compound	symmetry	case	theory	remark	result	lab value
ordered Cd0.75Zn0.25S	P1	neutral Cd antisite on the Zn site, 32-atom cell, from the pure elements	MACE-MPA-0 (machine-learned potential)	-	formation energy 0.2 eV	-
HfZrO4	Pmmn	(100) surface, 7.2 Å film	PBE	-	electron affinity 2.4 eV	-
2H-silicon carbide	-	neutral C antisite on the Si site, 36-atom cell, C-rich	PBEsol+D3(BJ)	-	formation energy 2.9 eV	-
CdO (cadmium(II) oxide)	F-43m	-	revTPSS	-	computed gap between filled and empty levels 0.000 eV	-
GeSiO4	C2	(001) surface, 19.0 Å film	SCAN	-	ionization potential 8.4 eV	-
SnS2	I-42d	(110) surface, 5.7 Å film	HSEsol	-	ionization potential 6.5 eV	SnS2 (P-3m1): ionisation energy 6.44 eV (single crystal, 300 K, slight surface contamination, possible band bending, XPS)
Ga2AlAs3	Cm	neutral As antisite on the Al site, 30-atom cell	HSE06	doubtful	computed widest gap near the Fermi level 0.914 eV; computed gap between filled and empty levels 0.914 eV	-
LaNiZn	P31m	Cu substituting for Ni (6-fold site), 1 in 9	PBEsol	-	lattice constant a 7.146 Å; lattice constant c 3.887 Å; mean distance from the doped site to its 6 nearest neighbours 2.563 Å; change in volume per atom 0.584 %	-
MgCd3S4	P21/m	(010) surface, 5.7 Å film	PBEsol	-	computed band gap 0.0 eV	-
LaMnSi2(001) surface	Cmcm	4.0 Å film	PBE	-	net magnetic moment 0.9 μB per atom	-
Ti4AgCu(110) surface	P4/mmm	4.1 Å film	r2SCAN	doubtful: it includes the strain energy of another functional's geometry	surface energy 2.0 J/m²	-
Ga3PAs2(010) surface	Imm2	6.0 Å film	PET-OMat-S+D3(BJ) (machine-learned potential)	-	surface energy 0.9 J/m²	-
Al2GaB3N3P3(10-10) surface	P31m	9.6 Å film	PBE+D3(BJ)	-	surface energy 1.7 J/m²	-
SrCuP	P63/mmc	-	PW91	-	density of states within about 0.4 eV of the Fermi level 0.126 states/eV per atom	-
ordered Ge0.0625Si0.9375	Amm2	neutral Si vacancy defect (site 6 of 8), 32-atom cell, Si-rich	PET-OMat-S (machine-learned potential)	-	formation energy 3.6 eV	-
PbTe (lead(II) telluride)	-	2D sheet	rev-vdW-DF2	-	computed band gap 1.2 eV	-